Simulation summary

platinum bismuth telluride Pt3Bi2Te2 [C2/m, No. 12] by r2SCAN -> electrons per atom (filled shells, Pt 5d) 9.0, band centre from the Fermi level (filled shells, Pt 5d) -3.53 eV, electrons per atom (filled shells, Bi 6s) 1.9, band centre from the Fermi level (filled shells, Bi 6s) -11.13 eV, electrons per atom (filled shells, Bi 6p) 3.0, band centre from the Fermi level (filled shells, Bi 6p) -3.57 eV
BaSn [Cmcm] by r2SCAN -> electrons per atom (filled shells, Ba 5p) 6.0, band centre from the Fermi level (filled shells, Ba 5p) -14.37 eV, electrons per atom (filled shells, Sn 5s) 1.6, band centre from the Fermi level (filled shells, Sn 5s) -7.20 eV, electrons per atom (filled shells, Sn 5p) 3.6, band centre from the Fermi level (filled shells, Sn 5p) -1.92 eV